Computed values

| Crystal | Symmetry | Case | Method | Result |
|---|---|---|---|---|
| tetragonal HfTaIn4 | P4/mmm | +2% biaxial strain in the (001) plane | DFT-PBEsol | lowest Γ-point phonon frequency excluding acoustic modes (imaginary reported as negative) 62.05 cm⁻¹ |
| tetragonal MgZnGeS4 | I-4 | on the lattice of CdZnGeS4 | DFT-r2SCAN | lowest Γ-point phonon frequency excluding acoustic modes (imaginary reported as negative) 109.2 cm⁻¹; mean clamped-ion dielectric constant 4.958; polarization-averaged long-wavelength refractive index 2.227; birefringence Δn (ne − no) 0.070 |